Within HISS, N_O in low-density a-InGaZnO$_4$ (4.75 g/cm³) (in place of an O atom that had two Ga neighbors at 1.83 and 1.85 Å and one Zn neighbor at 1.90 Å) (remark: a learned potential made the glass; not checked against measurements, and a related check on crystals missed; a single hole may be bound too weakly; one site in one model) is found to have a charge-state transition level (0/-1) under the CBM of 0.48 eV and a charge-state transition level (0/-1) referenced to the VBM of 2.98 eV.